[DFT-LDA] WV4Al (F-43m): DOS within ~0.4 eV of E_F = 1.224 states/eV per atom
[HSE06 hybrid DFT] TiNi2Si2 (I4/mmm): DOS within ~0.4 eV of E_F = 0.477 states/eV per atom
[HSE06 hybrid DFT] D022 TaAl3 (I4/mmm): DOS within ~0.4 eV of E_F = 0.126 states/eV per atom
[DFT-LDA] trigonal VMoC2 (No. 156), 4/4 SL: DOS within ~0.4 eV of E_F = 0.601 states/eV per atom, maximum spin magnetic moment on a single atom = 0.001 μB